First-principles data

formula	case	method	remark	result
hydroxylated Al2O3(0001) of the α phase, with 15.3 bridging OH groups per nm²	reaction O-H* + Pt(acac)2 → O-Pt(acac)* + Hacac (first ligand exchange), 1.37 nm² cell	r²SCAN+rVV10	-	top of the slab's occupied states referenced to vacuum before the step -5.57 eV; vacuum-referenced LUMO level of the slab prior to the reaction -0.60 eV; highest occupied level of the slab relative to the vacuum level after the reaction and removal of any gaseous product -4.62 eV; vacuum-referenced LUMO level of the slab after the step and desorption of any gaseous product -1.71 eV
amorphous In-Ga oxide (In:Ga = 1:2)	Ga atom (with a share of the trapped electrons; neighbours O at 1.86, 1.93 and 2.01 Å; nearest metal Ga at 2.59 Å; 2.78 Å from the defect) at interstitial H (charge -1; as a hydroxyl; nearest metals Ga at 2.5 Å, In at 2.7 Å, Ga at 2.8 Å, Ga at 3.0 Å and In at 3.1 Å)	LAK on r²SCAN geometries	such values missed their lab check; a learned potential made the glass; metals trap two of the electrons, and in HSE06 such forms are almost never as stable as charge +1; the sign means little, as η is near 1	⁷¹Ga quadrupolar coupling constant C_Q 25.8 MHz; electric-field-gradient (EFG) asymmetry η 0.96
bare MgO (100) substrate	surface Mg atom (bonded to 5 O, and to F of the adsorbate; 0.1 Å above the adsorbate-free surface's top heavy atom) beside reacted NF3 (split into FN (on Mg and O) and 2 × F (on Mg)), coverage 0.71 per nm²	r²SCAN on r²SCAN+rVV10 geometries	other products may be lower	Mg Bader charge (ground state) 1.68 e; q_Bader(Mg) with the core hole (hole charge included) 2.28 e
amorphous GeO2	reaction Ge-O + NH3 → Ge-NH2 + H-O of one molecule with one Ge-O bond, at one 1.76 Å bond picked as typical, with the attacked Ge bonded to O at 1.76, O at 1.76, O at 1.76 and O at 1.77 Å, and the leaving O to 2 Ge at an angle of 126° to the bond	PBE0-D3(BJ) on r²SCAN+rVV10 geometries	a learned potential made the glass	theoretical Eg(Γ) before the molecule arrives 6.01 eV; theoretical Γ-point band gap of the supercell in the pre-reaction complex 5.51 eV; theoretical Eg (supercell, Γ, product state) 5.54 eV